We ran HSE06 on r2SCAN geometries on an O atom (bonded to 2 In and 1 Zn; 3.18 Å from the defect) at an O vacancy holding one H (charge -1; as H on metal; the missing O was bonded to 1 In, 1 Ga and 1 Zn; nearest metals Zn at 1.6 Å, Ga at 2.0 Å, In at 2.5 Å, Ga at 3.2 Å and Zn at 3.7 Å) in a-InGaZnO4 (low density, 4.75 g/cc) (remark: such values missed their lab check; a learned potential made the glass; metals trap two of the electrons, and in HSE06 such forms are almost never as stable as charge +1) and found that its ¹⁷O NMR quadrupolar coupling parameter C_Q is 5.89 MHz.

When an O atom (bonded to 1 In, 1 Ga and 1 Zn; 3.98 Å from the defect) at an O vacancy (charge +2; the missing O was bonded to 2 In and 2 Zn; nearest metals Zn at 1.8 Å, Zn at 2.1 Å, In at 2.3 Å, In at 2.7 Å and Ga at 3.3 Å) in amorphous In-Ga-Zn-O (In:Ga:Zn = 2:1:1) is calculated with HSE06 on r2SCAN geometries (remark: such values missed their lab check; a learned potential made the glass; includes a lasting rearrangement of the glass), the ¹⁷O NMR quadrupolar coupling parameter C_Q is 4.43 MHz.

We ran HSE06 on r2SCAN geometries on an O atom (bonded to 4 In; 2.69 Å from the defect) at an O vacancy (charge 0; the missing O was bonded to 3 In; nearest metals In at 1.7 Å, In at 2.1 Å, In at 2.1 Å, In at 3.1 Å and In at 3.6 Å) in amorphous In-Ga-Zn-O (In:Ga:Zn = 10:1:1) (remark: such values missed their lab check; a learned potential made the glass) and found that its ¹⁷O NMR quadrupolar coupling parameter C_Q is 2.99 MHz.

We ran LAK on r2SCAN geometries on an O atom (bonded to 3 Zn; 3.13 Å from the defect) at an O vacancy holding one H (charge -1; as H on metal; the missing O was bonded to 1 In, 1 Ga and 2 Zn; nearest metals Zn at 1.6 Å, In at 1.6 Å, Zn at 2.1 Å, Zn at 2.4 Å and Ga at 2.9 Å) in amorphous In-Ga-Zn-O (In:Ga:Zn = 1:1:4) (remark: such values missed their lab check; a learned potential made the glass; it may ionize in a larger cell; metals trap two of the electrons, and in HSE06 such forms are almost never as stable as charge +1) and found that its ¹⁷O NMR quadrupolar coupling parameter C_Q is 3.03 MHz.

When an O atom (bonded to 3 In and 1 Ga; 2.87 Å from the defect) at an O vacancy holding one H (charge -1; as H on metal; the missing O was bonded to 3 In and 1 Ga; nearest metals In at 1.6 Å, In at 1.7 Å, In at 2.5 Å, In at 3.3 Å and In at 3.4 Å) in amorphous In-Ga-Zn-O (In:Ga:Zn = 4:1:1) is calculated with DFT (r2SCAN) (remark: such values missed their lab check; a learned potential made the glass; it may ionize in a larger cell; metals trap two of the electrons, and in HSE06 such forms are almost never as stable as charge +1), the ¹⁷O NMR quadrupolar coupling parameter C_Q is -1.92 MHz and the η (EFG) is 0.73.

We ran DFT (r2SCAN) on an O atom (neighbours Ga at 1.84 Å (which has 4 O), Ga at 1.89 Å (5 O), Ga at 2.13 Å (5 O); 2.47 Å from the defect) at an O vacancy holding one H (charge -1; as H on metal; the missing O was bonded to 3 Ga; nearest metals Ga at 1.3 Å, Ga at 1.6 Å, Ga at 2.6 Å, Ga at 3.5 Å and Ga at 3.5 Å) in amorphous-phase Ga2O3 (remark: such values missed their lab check; a learned potential made the glass; metals trap two of the electrons, and in HSE06 such forms are almost never as stable as charge +1) and found that its ¹⁷O NMR quadrupolar coupling parameter C_Q is -2.99 MHz and its η (EFG) is 0.87.

When an O atom (bonded to 2 In and 1 Zn; to 3 In and 1 Zn without the defect; 2.12 Å from the defect) at an O vacancy (charge +2; the missing O was bonded to 3 In and 2 Zn; nearest metals Zn at 2.2 Å, In at 2.4 Å, In at 2.4 Å, Zn at 2.4 Å and In at 2.6 Å) in amorphous In-Zn oxide (In:Zn = 1:2) is calculated with HSE06 on r2SCAN geometries (remark: such values missed their lab check; a learned potential made the glass), the ¹⁷O NMR quadrupolar coupling parameter C_Q is 4.70 MHz.

We ran HSE06 on r2SCAN geometries on an O atom (bonded to 2 Ga and 1 Zn; 3.58 Å from the defect) at an O vacancy (charge +2; the missing O was bonded to 1 Ga and 2 Zn; nearest metals Ga at 2.3 Å, Zn at 2.9 Å, Ga at 2.9 Å, Zn at 2.9 Å and Ga at 3.3 Å) in amorphous Ga-Zn oxide (Ga:Zn = 5:1) (remark: such values missed their lab check; a learned potential made the glass) and found that its ¹⁷O NMR quadrupolar coupling parameter C_Q is 5.42 MHz.

We ran DFT (r2SCAN) on an O atom (neighbours In at 2.09 Å (which has 4 O), In at 2.31 Å (4 O), In at 2.31 Å (6 O), In at 2.43 Å (6 O); 2.53 Å from the defect) at an O vacancy holding one H (charge +1; as H on metal; the missing O was bonded to 2 In and 2 Zn; nearest metals Zn at 1.9 Å, In at 2.0 Å, In at 2.2 Å, Zn at 2.4 Å and Zn at 3.0 Å) in amorphous In-Ga-Zn-O (In:Ga:Zn = 5:1:6) (remark: such values missed their lab check; a learned potential made the glass; the sign means little, as η is near 1) and found that its ¹⁷O NMR quadrupolar coupling parameter C_Q is 2.30 MHz and its η (EFG) is 0.91.

When an O atom (bonded to 3 In and 1 Ga; 2.95 Å from the defect) at an O vacancy (charge 0; the missing O was bonded to 2 In and 1 Ga; nearest metals Ga at 1.6 Å, In at 2.0 Å, In at 2.2 Å, Ga at 3.0 Å and In at 3.5 Å) in amorphous In-Ga oxide (In:Ga = 3:1) is calculated with HSE06 on r2SCAN geometries (remark: such values missed their lab check; a learned potential made the glass), the ¹⁷O NMR quadrupolar coupling parameter C_Q is 1.17 MHz.

When an O atom (bonded to 1 In, 1 Ga and 1 Zn; 3.01 Å from the defect) at an O vacancy (charge 0; the missing O was bonded to 2 Ga and 1 Zn; nearest metals Ga at 1.5 Å, Ga at 1.6 Å, Zn at 2.1 Å, Zn at 3.4 Å and Ga at 3.5 Å) in amorphous In-Ga-Zn-O (In:Ga:Zn = 1:2:1) is calculated with DFT (r2SCAN) (remark: such values missed their lab check; a learned potential made the glass), the ¹⁷O NMR quadrupolar coupling parameter C_Q is -3.99 MHz and the η (EFG) is 0.87.

We ran HSE06 on r2SCAN geometries on an O atom (bonded to 1 In and 3 Ga; 2.46 Å from the defect) at interstitial H (charge +1; as a hydroxyl; nearest metals Ga at 2.4 Å, Ga at 2.5 Å, Ga at 2.8 Å, Ga at 2.8 Å and In at 3.2 Å) in amorphous In-Ga-Zn-O (In:Ga:Zn = 2:3:1) (remark: such values missed their lab check; a learned potential made the glass) and found that its ¹⁷O NMR quadrupolar coupling parameter C_Q is 2.37 MHz.

We ran DFT (r2SCAN) on an O atom (bonded to 2 Ga and 1 Zn at 1.85 to 2.06 Å) in amorphous In-Ga-Zn oxide (In:Ga:Zn = 1:1:2) (defect-free, quenched sample 3) (remark: such values missed their lab check; a learned potential made the glass) and found that its ¹⁷O NMR quadrupolar coupling parameter C_Q is 1.70 MHz and its η (EFG) is 0.75.

We ran DFT (r2SCAN) on an O atom (bonded to 2 In and 1 Ga; to 2 In, 1 Ga and 1 Zn without the defect; 3.48 Å from the defect) at an O vacancy (charge +2; the missing O was bonded to 1 In, 1 Ga and 2 Zn; nearest metals Zn at 2.0 Å, Zn at 2.3 Å, In at 2.6 Å, Ga at 2.6 Å and In at 3.3 Å) in amorphous In-Ga-Zn-O (In:Ga:Zn = 3:1:2) (remark: such values missed their lab check; a learned potential made the glass) and found that its ¹⁷O NMR quadrupolar coupling parameter C_Q is 5.00 MHz and its η (EFG) is 0.19.

When an O atom (bonded to 2 In, 1 Ga and 1 Zn at 1.89 to 2.48 Å) in amorphous In-Ga-Zn oxide (In:Ga:Zn = 1:3:6) (defect-free, quenched sample 4) is calculated with HSE06 on r2SCAN geometries (remark: such values missed their lab check; a learned potential made the glass), the ¹⁷O NMR quadrupolar coupling parameter C_Q is -2.40 MHz.

When an O atom (bonded to 1 In and 2 Ga at 1.86 to 2.20 Å) in amorphous In-Ga-Zn-O (In:Ga:Zn = 2:2:1) (undefected host, quenched structure no. 2) is calculated with HSE06 on r2SCAN geometries (remark: such values missed their lab check; a learned potential made the glass; the sign means little, as η is near 1), the ¹⁷O NMR quadrupolar coupling parameter C_Q is 2.44 MHz.

We ran HSE06 on r2SCAN geometries on an O atom (bonded to 3 In at 2.09 to 2.13 Å) in amorphous-phase In2O3 (undefected host, quenched structure no. 2) (remark: such values missed their lab check; a learned potential made the glass) and found that its ¹⁷O NMR quadrupolar coupling parameter C_Q is 4.92 MHz.

We ran HSE06 on r2SCAN geometries on an O atom (bonded to 2 In and 1 Zn; 3.37 Å from the defect) at an O vacancy holding one H (charge +1; as H on metal; the missing O was bonded to 3 In; nearest metals In at 2.1 Å, In at 2.1 Å, In at 2.6 Å, In at 3.3 Å and Zn at 3.5 Å) in amorphous In-Ga-Zn-O (In:Ga:Zn = 2:1:2) (remark: such values missed their lab check; a learned potential made the glass) and found that its ¹⁷O NMR quadrupolar coupling parameter C_Q is -3.35 MHz.

When an O atom (bonded to 2 In and 1 Ga; 3.29 Å from the defect) at interstitial H (charge +1; as a hydroxyl; nearest metals In at 2.6 Å, In at 2.7 Å, In at 2.8 Å, Ga at 2.8 Å and In at 3.0 Å) in amorphous In-Ga-Zn oxide (In:Ga:Zn = 3:1:1) is calculated with LAK on r2SCAN geometries (remark: such values missed their lab check; a learned potential made the glass), the ¹⁷O NMR quadrupolar coupling parameter C_Q is 5.49 MHz.

We ran LAK on r2SCAN geometries on an O atom (bonded to 3 In and 1 Ga; 3.02 Å from the defect) at interstitial H (charge -1; as H on metal; nearest metals In at 1.8 Å, In at 2.0 Å, Ga at 2.1 Å, In at 2.6 Å and In at 3.5 Å) in amorphous In-Ga-Zn-O (In:Ga:Zn = 4:2:3) (remark: such values missed their lab check; a learned potential made the glass; usually not the lowest form at this charge) and found that its ¹⁷O NMR quadrupolar coupling parameter C_Q is -2.47 MHz.

We ran HSE06 on r2SCAN geometries on an O atom (bonded to 3 In; 2.67 Å from the defect) at interstitial H (charge -1; as a hydroxyl; nearest metals Zn at 2.6 Å, Ga at 2.6 Å, In at 2.8 Å, Ga at 2.9 Å and Zn at 3.3 Å) in amorphous In-Ga-Zn-O (In:Ga:Zn = 3:2:1) (remark: such values missed their lab check; a learned potential made the glass; metals trap two of the electrons, and in HSE06 such forms are almost never as stable as charge +1; includes a lasting rearrangement of the glass) and found that its ¹⁷O NMR quadrupolar coupling parameter C_Q is 5.85 MHz.

We ran HSE06 on r2SCAN geometries on an O atom (bonded to 2 Ga and 1 Zn; 2.67 Å from the defect) at interstitial H (charge +1; as a hydroxyl; nearest metals Zn at 2.4 Å, In at 2.5 Å, In at 2.8 Å, Ga at 2.9 Å and Zn at 2.9 Å) in amorphous In-Ga-Zn oxide (In:Ga:Zn = 1:3:2) (remark: such values missed their lab check; a learned potential made the glass) and found that its ¹⁷O NMR quadrupolar coupling parameter C_Q is 6.22 MHz.